Calculated properties

V6MoFe in Cmmm by DFT-r2SCAN => saturation magnetization 0.016 T, electron spin polarisation at εF -17 %
monoclinic Fe2 Ga1 Mn1 N1 in No. 12 by DFT-r2SCAN => electric field gradient (EFG) Vzz at manganese nuclei -6.72 ×10²¹ V/m², Mn-site field-gradient asymmetry parameter 0.21, size of the Mn NMR quadrupolar coupling CQ 53.7 MHz, highest nuclear quadrupole resonance frequency of manganese 16.0 MHz, electric field gradient (EFG) Vzz at iron nuclei -5.23 ×10²¹ V/m², Fe-site field-gradient asymmetry parameter 0.30
Hf2Fe3Al in P63/mmc by DFT-r2SCAN => enthalpy of formation -0.34 eV per atom
tetragonal Mn1 Ni1 Sc1 Si2 in No. 119 by DFT-r2SCAN => enthalpy of formation -0.66 eV per atom
monoclinic La8 Pt1 Zn2 in No. 12 by DFT-r2SCAN (remark: metallic, and in good metals electrons carry most of the heat) => ratio of bulk to shear moduli (K/G) 2.98, longitudinal sound velocity 2.81 km/s, shear sound velocity 1.35 km/s, Debye-averaged speed of sound 1.52 km/s, TD 145 K, minimal lattice thermal conductivity (k_min) 0.31 W/(m K)
FePd15Sn4 in P4/mmm by DFT-r2SCAN => DOS(EF) 0.39 per eV per atom
orthorhombic Pd9 Rh4 Ti11 in No. 65 by DFT-r2SCAN => mean Bader basin volume V_Bader of Ti 10.2 Å^3, mean Bader basin volume V_Bader of Rh 18.9 Å^3, mean Bader basin volume V_Bader of Pd 20.2 Å^3
triclinic C30H24Mo4N6Ni2O14 in No. 2 by DFT-HSE06 => calculated E_gap 3.42 eV
rhombohedral Ag3 Cl8 Na3 Zn1 in No. 166 by DFT-r2SCAN => per-atom electron population of the occupied Ag(4d) states 9.9, centroid of the occupied Ag 4d PDOS (E_VBM = 0) -1.47 eV, per-atom electron population of the occupied Zn(3d) states 10, centroid of the occupied Zn 3d PDOS (E_VBM = 0) -5.77 eV, per-atom electron population of the occupied Cl(3p) states 5.7, centroid of the occupied Cl 3p PDOS (E_VBM = 0) -2.56 eV
tetragonal Al3 Au4 Ca2 In1 in No. 115 by DFT-r2SCAN => enthalpy of formation -0.65 eV per atom
orthorhombic Ag1 Ga3 Sr2 in No. 69 by DFT-r2SCAN => mean Bader basin volume V_Bader of Sr 20.3 Å^3, mean Bader basin volume V_Bader of Ag 29.5 Å^3, mean Bader basin volume V_Bader of Ga 28.0 Å^3
PuHfF7 in P21 by r2SCAN+U => average Pu Bader charge 2.42 e, average Hf Bader charge 2.93 e, average F Bader charge -0.76 e
anatase-type TaON by r2SCAN shifted to the HSE06 gap => optical absorption edge at 1 μm⁻¹ (direct transitions only) 3.07 eV, calculated excess of the optical onset over the energy gap 0.43 eV, optical absorption edge at 10 μm⁻¹ (direct transitions only) 3.28 eV, direct-transition absorption coefficient α(589 nm) 0.00 per μm, ideal PCE at 0.5 μm absorber thickness (direct transitions only) 3.1 %
rhombohedral Br8 Hg1 K3 Rb3 in No. 166 by r2SCAN+rVV10 => mh* (ab plane) 8.3 m_0, hole effective mass along [001] 14 m_0
orthorhombic Fe1 I3 Tl1 in No. 62 by r2SCAN+U+rVV10 shifted to the HSE06 gap => optical absorption edge at 1 μm⁻¹ (direct transitions only) 3.28 eV, calculated excess of the optical onset over the energy gap 0.48 eV, optical absorption edge at 10 μm⁻¹ (direct transitions only) 3.63 eV, direct-transition absorption coefficient α(589 nm) 0.00 per μm, ideal PCE at 0.5 μm absorber thickness (direct transitions only) 2.1 %
tetragonal Ba1 Zn4 in No. 139 by DFT-r2SCAN => N_5d(EF) of Ba in states/(eV·Ba atom) 1.10, N_3d(EF) of Zn in states/(eV·Zn atom) 0.006